NH3 precursor or reactant on an unpassivated monoclinic HfO2(001) surface, molecular adsorption, coverage 0.95 nm⁻²; r²SCAN+rVV10 (remark: the surface is metastable, as it has a lower form); electronic adsorption energy ΔE_ads, exothermic negative: -1.64 eV
N2 on Si-terminated h-MoSi2(10-11); RPBE//rev-vdW-DF2 (remark: the same calculation in rev-vdW-DF2 missed its lab check; the surface itself rearranges); adsorbate binding energy (negative = attractive): 0.52 eV; formation energy relative to NH3(g) and H2(g): 2.13 eV
atomic S adsorbed on bare monoclinic ZrO2(-111), at an adsorbate coverage of 0.75 per square nanometre; RPBE-D3//r²SCAN+rVV10 (remark: not checked against measurements); electronic adsorption energy ΔE_ads, exothermic negative: -2.41 eV
MgCp2 adsorbed on θ-TaN(0001), with a full layer of NH in the places of the next N, molecular adsorption, coverage 1.12 nm⁻²; r²SCAN+rVV10 (remark: not checked against measurements; an idealized termination); electronic adsorption energy ΔE_ads, exothermic negative: -0.59 eV
SiCl4 adsorbed on bare β-Si3N4(0001), coverage 0.67 per nm², intact; RPA@PBEsol//r²SCAN+rVV10 (remark: not checked against measurements; the surface is metastable, as it has a lower form; at best metastable, as a reacted form is lower in r2SCAN+rVV10); electronic adsorption energy ΔE_ads, exothermic negative: -2.51 eV
adsorbed CO on Rh(111) with preadsorbed C at 4.0 atoms/nm², slab area 1.01 × 10⁻¹⁴ cm² per cell; r²SCAN+rVV10//rev-vdW-DF2 (remark: the same calculation in rev-vdW-DF2 missed its lab check on clean surfaces; the slab's lower magnetic state isn't used); adsorbate binding energy (negative = attractive): -2.06 eV; change in E_ads with respect to the pristine surface (positive = less strongly bound): 0.25 eV
Ti(NMe2)4 adsorbed on amorphous InGaZnO4 with 6.9 OH per nm², coverage 0.86 per nm², intact; ωB97M-V//r²SCAN+rVV10 (remark: not checked against measurements; one small patch, and a learned potential made the glass; the surface is metastable, as it has a lower form); electronic adsorption energy ΔE_ads, exothermic negative: -2.27 eV
TiBr4 on the bare NiAl(110) surface, molecular adsorption, coverage 1.08 nm⁻²; rev-vdW-DF2 (remark: the same calculation in r2SCAN+rVV10 missed its lab check); electronic adsorption energy ΔE_ads, exothermic negative: -1.72 eV
adsorbed 1,3-C6H8 (cyclohexadiene) on Mo(111), chd: 1,3-cyclohexadiene; rev-vdW-DF2 (remark: this method missed its lab check); adsorbate binding energy (negative = attractive): -2.48 eV; formation energy relative to CH4(g) and H2(g): 4.07 eV
SiCl4 on the siloxane-terminated α-quartz SiO2(0001) surface, molecular adsorption, coverage 0.70 nm⁻²; rev-vdW-DF2//r²SCAN+rVV10 (remark: not checked against measurements); electronic adsorption energy ΔE_ads, exothermic negative: -0.30 eV
SiH4 adsorbed on the Ru (10-11) facet; RPBE//rev-vdW-DF2 (remark: the same calculation in rev-vdW-DF2 missed its lab check; some starts fell apart, so it may be short-lived); adsorbate binding energy (negative = attractive): -1.60 eV
cyclo[CH2CH2CH2CH2CH2] adsorbed on Si-terminated C49-TiSi2(021) (axes a < c < b); optB88-vdW//rev-vdW-DF2 (remark: the same calculation in rev-vdW-DF2 missed its lab check); adsorbate binding energy (negative = attractive): -0.48 eV; formation energy relative to CH4(g) and H2(g): 3.00 eV
atomic F adsorbed on Al-terminated RuAl(100) precovered with 7.4 C per nm², 1.07 nm² cell; r²SCAN+rVV10//rev-vdW-DF2 (remark: the same calculation in rev-vdW-DF2 missed its lab check on clean surfaces; the surface itself rearranges; the layer rearranges into a lower form than its reference; the layer has a lower arrangement that the search missed; the search may have missed a lower arrangement of the layer); adsorbate binding energy (negative = attractive): -5.75 eV; change in E_ads with respect to the pristine surface (positive = less strongly bound): -0.04 eV
EtCpH adsorbed on bare Cu(111), coverage 1.14 per nm², intact; vdW-DF2 (remark: the same calculation in r2SCAN+rVV10 missed its lab check); electronic adsorption energy ΔE_ads, exothermic negative: -0.60 eV
NH3 adsorbed on fluorinated α-Al2O3(1-102), with 8.2 terminal F and 8.2 bridging F per nm², coverage 0.82 per nm², intact; rev-vdW-DF2//r²SCAN+rVV10 (remark: not checked against measurements; the surface is metastable, as it has a lower form; a bond of the surface opens); electronic adsorption energy ΔE_ads, exothermic negative: -1.54 eV
ZnCl2 on fluorinated cubic bixbyite In2O3(111) at 10.1 F nm⁻², molecular adsorption, coverage 0.56 nm⁻²; ωB97M-V//r²SCAN+rVV10 (remark: not checked against measurements; one of several forms of this termination); electronic adsorption energy ΔE_ads, exothermic negative: -2.01 eV
Hf(OEt)4 adsorbed on TiN(111), with a full layer of NH in the places of the next N, molecular adsorption, coverage 0.68 nm⁻²; r²SCAN+rVV10 (remark: not checked against measurements; an idealized termination; counts from the monomer, though the vapour can be largely dimers); electronic adsorption energy ΔE_ads, exothermic negative: -1.37 eV
H2O on GaN(10-10) (F on every top Ga, H on every top N, one each), molecular adsorption, coverage 1.01 nm⁻²; rev-vdW-DF2//r²SCAN+rVV10 (remark: not checked against measurements); electronic adsorption energy ΔE_ads, exothermic negative: -0.64 eV
SiH4 on fluorinated cubic bixbyite Y2O3(111) at 9.3 F nm⁻², molecular adsorption, coverage 0.52 nm⁻²; HSE06-D3//r²SCAN+rVV10 (remark: not checked against measurements; one of several forms of this termination); electronic adsorption energy ΔE_ads, exothermic negative: -0.50 eV
HCl on suspended monolayer hexagonal BN, molecular adsorption, coverage 0.74 nm⁻²; RPA@PBEsol//r²SCAN+rVV10 (remark: not checked against measurements); electronic adsorption energy ΔE_ads, exothermic negative: -0.11 eV
SiH3(NiPr2) on Si(100)-(2×1) where every dimer carries one OH on one atom and one H on the other, the OH always on the same side of the row, molecular adsorption, coverage 0.85 nm⁻²; rev-vdW-DF2//r²SCAN+rVV10 (remark: not checked against measurements); electronic adsorption energy ΔE_ads, exothermic negative: -0.67 eV
CH3CH2CH3 adsorbed on the W (110) facet; optB88-vdW//rev-vdW-DF2 (remark: the same calculation in rev-vdW-DF2 missed its lab check); adsorbate binding energy (negative = attractive): -0.44 eV; formation energy relative to CH4(g) and H2(g): 0.90 eV
HCl(ads) on CoSi2(111) with Si termination and a precoverage of 16.1 Si/nm², slab area 1.12 × 10⁻¹⁴ cm² per cell; rev-vdW-DF2 (remark: this method missed its lab check on clean surfaces); adsorbate binding energy (negative = attractive): -0.20 eV; change in E_ads with respect to the pristine surface (positive = less strongly bound): 0.02 eV
adsorbed CH3CH2CH3 on Al/Rh-terminated RhAl(110); rev-vdW-DF2 (remark: this method missed its lab check); adsorbate binding energy (negative = attractive): -0.38 eV; formation energy relative to CH4(g) and H2(g): 0.96 eV